{"formula": "TiAg", "sg": "P-3m1", "case": "4 + 4 superlattice", "xc": "DFT (PBEsol)", "phonon-limited resistivity at 300 K [μΩ cm]": 50.9}
{"formula": "Pd2Zr", "sg": "Fddd", "xc": "r2SCAN meta-GGA", "phonon-limited resistivity at 300 K [μΩ cm]": 23.3}
{"formula": "Mo3Ta4", "sg": "R-3m", "case": "using the V4Mo3 cell parameters", "xc": "r2SCAN meta-GGA", "phonon-limited resistivity at 300 K [μΩ cm]": 4.1}
{"formula": "CoPtGeSi", "sg": "Pmn21", "xc": "r2SCAN meta-GGA", "phonon-limited resistivity at 300 K [μΩ cm]": 24.3}
{"formula": "Al7Sr2Mg", "sg": "P-4m2", "xc": "DFT (PBEsol)", "phonon-limited resistivity at 300 K [μΩ cm]": 19.1}
{"formula": "YB2C2", "sg": "I4/mcm", "xc": "r2SCAN meta-GGA", "phonon-limited resistivity at 300 K [μΩ cm]": 14.9}
{"formula": "Al4RhRu3", "sg": "Cmmm", "xc": "DFT (PBEsol)", "phonon-limited resistivity at 300 K [μΩ cm]": 8.8}
{"formula": "ZnTiSc", "sg": "P4/nmm", "xc": "r2SCAN meta-GGA", "phonon-limited resistivity at 300 K [μΩ cm]": 54.2}
{"formula": "TiNbZr2Si4", "sg": "Pm", "xc": "DFT (PBEsol)", "phonon-limited resistivity at 300 K [μΩ cm]": 32.4}
{"formula": "NbW3Si8", "sg": "P4/mmm", "xc": "DFT (PBEsol)", "phonon-limited resistivity at 300 K [μΩ cm]": 19.3}
{"formula": "Sn3CuSr2", "sg": "Cm", "xc": "r2SCAN meta-GGA", "phonon-limited resistivity at 300 K [μΩ cm]": 117.6}
{"formula": "TiZn", "sg": "P4/nmm", "xc": "r2SCAN meta-GGA", "phonon-limited resistivity at 300 K [μΩ cm]": 47.6}
{"formula": "Ga4InIrY", "sg": "P4/mmm", "xc": "r2SCAN meta-GGA", "phonon-limited resistivity at 300 K [μΩ cm]": 17.3}
{"formula": "AlCu2Mo3", "sg": "P4/mmm", "xc": "r2SCAN meta-GGA", "remark": "doubtful", "phonon-limited resistivity at 300 K [μΩ cm]": 20.4}
{"formula": "BaCa", "sg": "Pmmn", "case": "on the lattice of BaSr", "xc": "r2SCAN meta-GGA", "remark": "doubtful", "phonon-limited resistivity at 300 K [μΩ cm]": 73.9}
{"formula": "La2In3Sn", "sg": "Cm", "xc": "r2SCAN meta-GGA", "phonon-limited resistivity at 300 K [μΩ cm]": 86.1}